Computed values

formula & symmetry & system & method & result \\
\hline
hexagonal LaCu2Ga3 & P6/mmm, No. 191 & point defect Sn_Ga, 1/18 substitution & HSE06 & DOS within ~0.4 eV of EF 0.272 states/eV per atom \\
cubic Nb12Bi3Sb & Fm-3, No. 202 & - & PBEsol & DOS within ~0.4 eV of EF 0.668 states/eV per atom; ΔH_mix relative to Nb3Bi (Pm-3n) and Nb3Sb (Pm-3n) 0.317 meV/atom \\